1. Sr2Mn2O5 [Pbam], double counting: following, kelvin: 600: r2SCAN+DMFT at 600 K, paramagnetic gap in the paramagnetic DMFT spectral function 1.6 eV, largest dynamically screened local magnetic moment along a single axis in the paramagnetic phase (DMFT) 3.81 μB, largest equal-time local moment along one axis in DMFT 3.91 μB